Calculated properties

| formula | space group | method | bulk modulus [GPa] |
|---|---|---|---|
| orthorhombic HoRhO3 | - | r2SCAN meta-GGA | 211 |
| Na3Ti8O16 | Pm, No. 6 | r2SCAN meta-GGA | 152 |